DFT results

compound, system, functional, remark, result
"Ge(100)-(2×1), with one H on each dimer atom", "reaction Si2H6 → SiH2(SiH3)* + H*, 1.28 nm² cell", r2SCAN+rVV10, -, dTS(Si–Ge) of the bond formed in the reaction 3.48 Å; dTS(H–Ge) of the bond formed in the reaction 1.92 Å; Si–H separation at the saddle point for the bond that breaks 1.53 Å; lower bound on the saddle-point imaginary frequency 131 cm⁻¹
NH2-covered SiO2(101) in the α-cristobalite phase with an areal density of 4.9 NH2/nm², "reaction N-H* + MoOCl4 → N-MoCl4(OH)*, 1.63 nm² cell", r2SCAN+rVV10, "not checked against measurements; includes a surface proton's move; other bonds change too; the slab has a lower form; the surface is metastable, as it has a lower form", "reaction energy before product desorption, relative to the separated reactants 0.13 eV"
clean TiN(100), "reaction C2H5O* → C2H5* + O* at a full inhibitor layer of ethanol (bound by EtOH → C2H5O* + ½ H2; 6.7 per nm²), 1.78 nm² cell", transition-state theory on r2SCAN+rVV10, this method missed its lab check on layers' densities and losses; the products may lie far above their lowest places; with estimated vibrations, "log10 kr (reverse reaction, kr in s⁻¹) at 250 °C 0.9"
clean W(110), "reaction C4H9S* + H2 → BuSH + H* at a full inhibitor layer of butanethiol (bound by BuSH → C4H9S* + ½ H2; 6.1 per nm²), 1.48 nm² cell", RPBE//r2SCAN+rVV10, r2SCAN+rVV10 missed its lab check on layers' densities and losses; a higher saddle may lie on the way; a lower path may exist, apparent activation energy relative to the separated reactants 1.42 eV; highest barrier measured from an on-path minimum 1.68 eV
a-HfO2 (6.7 OH/nm²), "reaction C6H4N3* + H2O → benzotriazole + OH* at a full inhibitor layer of benzotriazole (bound by benzotriazole + OH* → C6H4N3* + H2O; 4.2 per nm²), 1.19 nm² cell", HSE06-D3(BJ)//r2SCAN+rVV10, r2SCAN+rVV10 missed its lab check on layers' densities and losses; one patch of a glass that a learned potential made, "activation energy Ea referenced to the adsorbed state 0.26 eV; apparent activation energy relative to the separated reactants -0.70 eV; reaction energy before product desorption, relative to the separated reactants -0.75 eV; E(separated products) − E(separated reactants) 0.28 eV; product desorption energy 1.02 eV"
"Mo(110)-(2×1)-O (0.5 ML, threefold hollow sites)", "HfCl4 adsorbed on a full inhibitor layer of butanethiol (bound by BuSH → C4H9S* + ½ H2; 5.0 per nm²), 1.82 nm² cell", r2SCAN+rVV10, not checked against measurements, "energy of molecular adsorption, with negative values meaning bound -0.50 eV"
bare Rh(111), "reaction Ru(EtCp)2 → C14H17Ru* + H* (by C-H scission; Ru(EtCp)2 = bis(ethylcyclopentadienyl)ruthenium) at a full inhibitor layer of butanethiol (bound by BuSH → C4H9S* + ½ H2; 7.0 per nm²), less one molecule per cell,, 0.99 nm² cell, gas at 10 Pa", transition-state theory on optB88-vdW//r2SCAN+rVV10, not checked against measurements; a higher saddle may lie on the way; its electronic state is in doubt; r2SCAN+rVV10's magnetism here may be an artefact; the reference layer relaxed to a lower form; with estimated vibrations, "Arrhenius Ea of the reaction from the adsorbed state at 250 °C 3.83 eV; log10(k/s⁻¹) from the adsorbed state at 250 °C -23.9; log10 kr (reverse reaction, kr in s⁻¹) at 250 °C 9.3; log10 of the reactive sticking probability at 250 °C -34.3"
bare Ru(0001), "reaction Cu(hfac)2 → Cu(hfac)* + hfac* (Cu(hfac)2 = bis(hexafluoroacetylacetonato)copper) at a full inhibitor layer of (dimethylamino)trimethylsilane (bound by SiMe3(NMe2) → SiC5H14N* + ½ H2; 1.9 per nm²), less one molecule per cell,, 1.57 nm² cell, gas at 10 Pa", transition-state theory on optB88-vdW//r2SCAN+rVV10, "not checked against measurements; from a constrained structure, not a true saddle; with estimated vibrations", "log10 of the site-normalised net rate (s⁻¹) at 150 °C, parallel reactions not considered 4.1; log10 of the site-normalised net rate (s⁻¹) at 250 °C, parallel reactions not considered 4.0; log10 of the site-normalised net rate (s⁻¹) at 350 °C, parallel reactions not considered 4.0"
amorphous WO3 with 4.1 OH/nm² (model of the native oxide on W), "reaction O-H* + Mo(MeCp)(CO)2(NO) → O-Mo(CO)2(NO)* + MeCpH (Mo(MeCp)(CO)2(NO) = dicarbonyl(methylcyclopentadienyl)(nitrosyl)molybdenum), 1.46 nm² cell, gas at 10 Pa", transition-state theory on optB88-vdW//r2SCAN+rVV10, r2SCAN+rVV10 missed its lab check on sticking probabilities; a lower path may exist; one patch of a glass that a learned potential made, "log10 of the site-normalised net rate (s⁻¹) at 150 °C, parallel reactions not considered 0.7; log10 of the site-normalised net rate (s⁻¹) at 250 °C, parallel reactions not considered 0.3; log10 of the site-normalised net rate (s⁻¹) at 350 °C, parallel reactions not considered 0.0; log10 of the site-normalised net rate (s⁻¹) at 450 °C, parallel reactions not considered -0.1"
"native oxide of molybdenum, modeled as amorphous MoO3 with 4.1 OH per nm²", "dimethylbis(methylcyclopentadienyl)hafnium adsorbed, 1.46 nm² cell", r2SCAN+rVV10, one patch of a glass that a learned potential made, "adsorption-induced dipole moment per cell, positive if its positive end points away from the surface 0.11 e Å; vibrational zero-point term in the adsorption energy 0.02 eV; entropy of adsorption in the harmonic approximation at 250 °C and 1 bar -186 J/(mol K)"
"amorphous Ta2O5 with 4.7 OH per nm², functionalized by Mo(C6H6)2 through O-H* + Mo(C6H6)2 → O-Mo(C6H6)(C6H6·H)*", "H2 adsorbed, 1.27 nm² cell", transition-state theory on r2SCAN+rVV10, not checked against measurements; one patch of a glass that a learned potential made; the slab has a lower form, log10(ν_des / s⁻¹) for desorption of the intact molecule at 250 °C 12.5; log10 k_des (k_des in s⁻¹) for desorption of the intact molecule at 150 °C 12.7; log10 k_des (k_des in s⁻¹) for desorption of the intact molecule at 250 °C 12.7; log10 k_des (k_des in s⁻¹) for desorption of the intact molecule at 350 °C 12.7; log10 k_des (k_des in s⁻¹) for desorption of the intact molecule at 450 °C 12.6
clean Ta(110), "reaction MoF6 → MoF4* + F* + F* (in which further bonds part too), 1.23 nm² cell", rev-vdW-DF2//r2SCAN+rVV10, not checked against measurements; other bonds change too, "reaction energy before product desorption, relative to the separated reactants -7.02 eV"
a-Al2O3 (7.2 OH/nm²), "reaction Ru(acac)3 → Ru(acac)2* + acac* (Ru(acac)3 = tris(acetylacetonato)ruthenium), 2.22 nm² cell", r2SCAN+rVV10, not checked against measurements; one patch of a glass that a learned potential made; the slab has a lower form, "reaction energy before product desorption, relative to the separated reactants -0.54 eV"
clean WC(0001) (W-terminated), "MoF6 adsorbed, 0.88 nm² cell", rev-vdW-DF2//r2SCAN+rVV10, not checked against measurements, "energy of molecular adsorption, with negative values meaning bound -2.41 eV"
"native oxide of Co metal (wurtzite CoO(0001) model, 5.7 bridging OH groups per nm²)", "MoO2Cl2 adsorbed on a full inhibitor layer of butylphosphonic acid (bound by BuPO3H2 → PC4H10O3* + H*; 2.8 per nm²), 1.40 nm² cell", transition-state theory on optB88-vdW//r2SCAN+rVV10, not checked against measurements; this method nearly closes the oxide's gap; with estimated vibrations, molecular desorption activation energy from the local Arrhenius slope at 400 °C 1.25 eV; log10 k_des (k_des in s⁻¹) for desorption of the intact molecule at 250 °C 6.9; log10 k_des (k_des in s⁻¹) for desorption of the intact molecule at 400 °C 9.6; log10 k_des (k_des in s⁻¹) for desorption of the intact molecule at 550 °C 11.3
"a-Si2N2O with NH2, OH and NH surface densities of 1.7, 3.4 and 3.4 nm⁻²", "reaction O-H* + Ru(EtCp)2 → O-Ru(EtCp)* + EtCpH (Ru(EtCp)2 = bis(ethylcyclopentadienyl)ruthenium) at a full inhibitor layer of (dimethylamino)trimethylsilane (bound by SiMe3(NMe2) + H* → SiC3H9* + C2H7N; 2.5 per nm²), less one molecule per cell,, 1.18 nm² cell, gas at 10 Pa", transition-state theory on optB88-vdW//r2SCAN+rVV10, not checked against measurements; its edge-sharing tetrahedra may be unusually reactive; one patch of a glass that a learned potential made; the slab has a lower form; with estimated vibrations, "log10 of the site-normalised net rate (s⁻¹) at 150 °C, parallel reactions not considered -20.4; log10 of the site-normalised net rate (s⁻¹) at 250 °C, parallel reactions not considered -16.8; log10 of the site-normalised net rate (s⁻¹) at 350 °C, parallel reactions not considered -14.4"